Calculated properties

PBE predicts that MgZnO2 in P3m1 (P3m1 configuration, 38% heteroatomic pairs) has an a-axis lattice constant of 3.299 Å, a unit-cell edge length c of 20.85 Å, a crystal density of 4.113 g/cc and an average nearest-neighbor distance ⟨d_NN⟩ of 1.996 Å.
PBEsol gives Cd2InVO6 in C2/m (under uniaxial strain of -2% in the [001] direction) an a-axis lattice constant of 9.348 Å, a b-axis lattice constant of 5.610 Å, a unit-cell edge length c of 5.297 Å, a crystal density of 6.978 g/cc, an average nearest-neighbor distance ⟨d_NN⟩ of 1.958 Å and a shortest In nearest-neighbour distance of 2.122 Å.